Simulation summary

CsDySb₂Te₅ in Pnma, no. 62, element: Sb by r²SCAN+rVV10 => Sb EFG V_zz -5.74 10²¹ V/m², antimony quadrupole asymmetry parameter 0.51, antimony-121 quadrupolar coupling constant C_Q 75.4 MHz, highest ¹²¹Sb NQR frequency 21.6 MHz